DFT results

Crystal, Case, Method, Remark, Result
the aqueous cleavage of the Ge-Ge bond of Ge(OH)3-GeH3 (a cluster model of germanium) by HF2⁻ with NH4⁺, "3 further explicit waters, etchant at 1 mol/L, its parts already together, associative path", ωB97M-V/SMD//B3LYP-D4, this method missed its lab check; ωB97M-V's barriers for Ge and SiGe are far above those from measured etch rates, "ΔG‡(25 °C, largest rise from reactants or any earlier minimum) 148.1 kJ mol⁻¹; log10 of the Eyring rate constant per bond (s⁻¹) at 25 °C and 1 M preassociated etchant -13.2"
the aqueous cleavage of the Si-N bond of Si(NHSiH3)2F-NHSiH3 (a cluster model of silicon nitride) by water (helped by acetic acid), "3 further explicit waters, etchant at 1 mol/L, an alternative to the lowest path found, associative path", PBE0-D3(BJ)/SMD//B3LYP-D4, this method missed its lab check; ωB97M-V's Si-N barriers are far below those from measured etch rates, "ΔG‡(25 °C, largest rise from reactants or any earlier minimum) 51.2 kJ mol⁻¹"
neutral aqueous hydrolysis of Si(OH)F2–OSiH3 (a cluster mimicking SiO2) at the Si–O bond, "microsolvated with 1 extra H2O, in neat H2O, associative (via adduct)", PBE0-D3(BJ)/SMD//B3LYP-D4, this method missed its lab check, "ΔG‡(25 °C, largest rise from reactants or any earlier minimum) 66.8 kJ mol⁻¹; log10(k_Eyring/s⁻¹) per bond at 25 °C in pure water 1.1"
aqueous cleavage of the Ge-N bond of Ge(OH)3-NHGeH3 (a cluster model of germanium oxynitride) by H2O2 (keeping its O-O bond), "3 additional explicit water molecules, 1 M etchant, associative pathway, not the lowest path found", r2SCAN-D4/SMD//B3LYP-D4, this method missed its lab check, "ΔG‡(25 °C, largest rise from reactants or any earlier minimum) 43.9 kJ mol⁻¹"